DFT results

Ni [Fm-3m], A step (close-packed, with a square microfacet) on the (111) surface, unreconstructed, one layer high | RPBE on rescaled PBEsol geometries (remark: not checked against measurements; fitted to a few narrow terraces) | step-step interaction coefficient A (energy per unit length A/w², terrace width w): 86 meV Å
Rh [Fm-3m, #225], step edge parallel to [001] between (110) terraces, no reconstruction, monolayer-high | RPBE on rescaled PBEsol geometries (remark: not checked against measurements; not converged with the slab's thickness or the k-mesh; not resolved from the numerical error) | step-step interaction coefficient A (energy per unit length A/w², terrace width w): 80 meV Å